Calculated properties

CdZn4S3Te2 (Imm2) by PET-OMat-S+D3(BJ) (machine-learned potential) -> volume per atom 23.9 A^3/atom
TiAg2Zn (I4/mmm) by r2SCAN -> volume per atom 16.1 A^3/atom
Pb2SbI (R-3m) by r2SCAN (remark: without LO-TO splitting) -> highest-frequency Γ mode without LO–TO splitting 108 cm⁻¹
LaYCo (Immm), +0.8% uniaxial deformation along [100] by r2SCAN (remark: without LO-TO splitting) -> highest-frequency Γ mode without LO–TO splitting 179 cm⁻¹
GeH3Cl (Cmc21), pressure: 3 GPa by HSE06+D3 -> frequency of the lowest Γ-point optical mode (negative values denote imaginary frequencies) 61.45 cm⁻¹
PdMgSn (F-43m) by r2SCAN -> formation enthalpy -0.55 eV atom⁻¹
BeCdSeTe (Pmm2) by PBEsol+D3(BJ) (remark: doubtful: it includes the strain energy of another functional's geometry) -> ΔE_mix vs. P-4m2 Be2SeTe and P-4m2 Cd2SeTe 57.39 meV/atom
MgSiAsP (I212121) by PBEsol -> transverse acoustic velocity vT in polycrystalline form 3.130 km s⁻¹, Debye temperature (elastic) 372.4 K
PtAlSi (F-43m) by r2SCAN (remark: without LO-TO splitting) -> highest-frequency Γ mode without LO–TO splitting 296 cm⁻¹
TaWN2 (Pmc21) by PBEsol -> volume per atom 12.1 A^3/atom
Zr3In2Si (P4/mmm) by HSEsol -> computed energy band gap 0.00 eV
wurtzite MgSe (P63mc), (0001) biaxial strain, ε = +2% by PBEsol+D3(BJ) (remark: without LO-TO splitting) -> highest-frequency Γ mode without LO–TO splitting 285 cm⁻¹